Computed values

At the HSE06 with spin–orbit coupling level, negative charge carriers (e⁻) in SeS in P1 shows a maximum PF/τ at 300 K with a Seebeck coefficient of at least 100 μV/K in magnitude of 11 ×10¹⁰ W/(m K² s).
At the r2SCAN with spin–orbit coupling level, p-type transport in Ag2CdSiTe3Se in Cm (remark: The undoped crystal's own electrons and holes change the coefficient by 10 μV/K or more up to 10¹⁸ per cm³ at 600 K and up to 10¹⁹ at 900 K, and the second set's often at heavier doping and lower temperature too. Those values hang on the gap, and on giving electrons and holes the same relaxation time. r2SCAN usually makes a gap too narrow. HSE06 gives these bands a gap of 1.01 eV) shows a maximum PF/τ at 300 K with a Seebeck coefficient of at least 100 μV/K in magnitude of 10 ×10¹⁰ W/(m K² s).